Calculated properties

Q: What does transition-state theory on r²SCAN+rVV10 (no better than guessing on published processes) give for the initial uptake of dimethylbis(methylcyclopentadienyl)hafnium with no inhibitor on bare Mo(110) surface relative to amorphous SiO2 with 4.1 OH nm⁻² (p_precursor = 10 Pa) (remark: this method missed its lab check on sticking probabilities; first steps on ideal surfaces, not a film's selectivity; one patch of a glass that a learned potential made; the slab has a lower form; this approach missed its lab check on selectivity; uptake on Mo(110) may be too high)?
A: The log10 of the uptake rate on Mo(110) over that on SiO2 (150 °C) is 0.7, the log10 of the uptake rate on Mo(110) over that on SiO2 (250 °C) is 1.7 and the log10 of the uptake rate on Mo(110) over that on SiO2 (350 °C) is 2.4.